crystal optics for second-harmonic generation (r2SCAN+rVV10's bands, shifted to HSE06's gap) run on defect chalcopyrite Al2HgS4, wavelength: 2090 finished: birefringence at 2090 nm = 0.076, shortest phase-matched second-harmonic wavelength = 584 nm